First-principles data

Calculations on Na5CuSb2 (R-3m) with PET-OMat-S+D3(BJ) (machine-learned potential) yield an average volume per atom of 25.2 Å^3/atom.

Calculations on IrPtAl2 (No. 225) with HISS yield an average volume per atom of 13.7 Å^3/atom.

Calculations on SrHfO3 (Cmcm) (+1% biaxial strain in the (001) plane) with PET-MAD-S 1.6+D3(BJ) (machine-learned potential) yield an average volume per atom of 13.7 Å^3/atom.

Calculations on TaAu5 (No. 65) with SG4 yield an average volume per atom of 17.0 Å^3/atom.